Computed values

[HSE06] V2Pb (space group I4/mmm): bulk modulus B = 150 GPa
[PET-MAD-S 1.6 (machine-learned potential)] CuGa₃As₂Te₂ (space group P-4m2, No. 115): mean atomic volume = 25 A^3/atom
[Hartree-Fock] Mg₃ZnO₄ (space group P-6m2, No. 187), under an applied pressure of 3 GPa: calculated electronic band gap = 12.9 eV
[LDA] TaIrRhZn (space group I-4m2, No. 119), -0.75% strain applied along the [001] axis: density of states N(E) averaged over approximately E_F ± 0.2 eV = 0.287 states/eV per atom, ⟨v_F⟩ = 7.151 10⁵ m/s, strain energy per atom = 0.386 meV/atom, stress along the uniaxial loading direction (positive for tension) = -1.335 GPa
[HISS] Ga₄AlSb₅ (space group I-4, No. 82): minimum optical phonon frequency ω_min at the Γ point (imaginary modes negative) = 78.54 1/cm
[PET-MAD-S 1.6 (machine-learned potential)] TaTiRu₃ (space group Cmcm, No. 63): Voigt–Reuss–Hill shear modulus = 101.9 GPa, isotropic Young's modulus in the Voigt–Reuss–Hill (VRH) scheme = 260.4 GPa, Poisson's ratio from the Hill-averaged bulk and shear moduli = 0.278, polycrystalline longitudinal elastic wave velocity v_l = 5.305 km/s, v_t (polycrystal) = 2.943 km/s, Debye temperature (elastic) = 395.6 K
[PBEsol+U] Sr₂TiSnO₆ (space group I4/m, No. 87) (remark: doubtful: the cell and its end members may not have kept one structure): energy of mixing ΔE_mix (reference states: SrTiO₃ and SrSnO₃, both in space group I4/mcm) = 3.111 meV/atom
[PBEsol] In₄GaSb₅ (space group R3m, No. 160): C33 = 83.38 GPa, C44 = 19.46 GPa, Poisson's ratio from the Hill-averaged bulk and shear moduli = 0.289, estimated Vickers hardness (empirical correlation) = 3.267 GPa, polycrystalline longitudinal elastic wave velocity v_l = 3.592 km/s, v_t (polycrystal) = 1.956 km/s
[vdW-DF2] Rb₂Mg₂H₄ClF (space group I4/mmm, No. 139): bulk modulus B = 39 GPa
[rVV10] 3R-NbSe2 (space group R3m), -1.5% uniaxial strain along [11-20], other dimensions held (remark: without LO-TO splitting): maximum zone-center phonon frequency (no LO-TO splitting) = 269 1/cm
[r2SCAN+rVV10] LaAuSn (space group P6₃/mmc, No. 194): calculated electronic band gap = 0.0 eV
[PBEsol] Zr₂MoAg (space group P4/mmm, No. 123): directionally averaged resistivity–mean free path product = 10.33 10⁻¹⁶ Ω m², ρ_0λ within the basal plane = 10.71 10⁻¹⁶ Ω m², out-of-plane (c-axis) ρλ product = 9.627 10⁻¹⁶ Ω m², Poisson's ratio from the Hill-averaged bulk and shear moduli = 0.380, polycrystalline longitudinal elastic wave velocity v_l = 4.584 km/s, v_t (polycrystal) = 2.015 km/s
[LDA] Ti₃Ta₃C₄Si₂ (space group P3m1, No. 156) (remark: doubtful: it includes the strain energy of another functional's geometry): ΔH_f = -0.8 eV per atom
[PBEsol] HgZn₄S₅ (space group I-4, No. 82) (remark: without LO-TO splitting): maximum zone-center phonon frequency (no LO-TO splitting) = 327 1/cm
[r2SCAN] Na₂SrSbH (space group P4/mmm, No. 123): mean atomic volume = 24 A^3/atom
[HSE06] YZr₂N₃ (space group I4/mmm, No. 139): mean atomic volume = 13 A^3/atom
[PET-MAD-S 1.6 (machine-learned potential)] CaLa2GeN (space group P4/mmm): mean atomic volume = 24 A^3/atom
[r2SCAN] orthorhombic perovskite KNbO₃, [001]–[100] shear strain: +1.12%: strain energy per atom = 0.343 meV/atom, shear stress σ_s = 0.873 GPa
[LDA] Zr3Au (space group P4/mmm): density of states N(E) averaged over approximately E_F ± 0.2 eV = 0.707 states/eV per atom, ⟨v_F⟩ = 3.220 10⁵ m/s
[BEEF-vdW] AgIn₂Ga (space group Cm, No. 8) (remark: doubtful): density of states N(E) averaged over approximately E_F ± 0.2 eV = 0.354 states/eV per atom, ⟨v_F⟩ = 10.03 10⁵ m/s
[r2SCAN] W₅NbRh₂ (space group P-4m2, No. 115): ρ_calc = 16.13 g/cc, average nearest-neighbor distance ⟨d_NN⟩ = 2.570 Å, cell length a = 5.007 Å, unit-cell parameter c = 5.000 Å, average nearest-neighbor distance at the 14-coordinate W site = 2.908 Å
[PBEsol] Mo2RhPt (space group Pmmm): Poisson's ratio from the Hill-averaged bulk and shear moduli = 0.268, polycrystalline longitudinal elastic wave velocity v_l = 6.106 km/s, v_t (polycrystal) = 3.438 km/s, Debye temperature (elastic) = 466.2 K
[PBEsol] Tl₂SBr₅Cl (space group I4mm, No. 107): ΔH_f = -0.5 eV per atom
[r2SCAN+rVV10] VNi₅ (space group C2/m, No. 12): mean atomic volume = 11 A^3/atom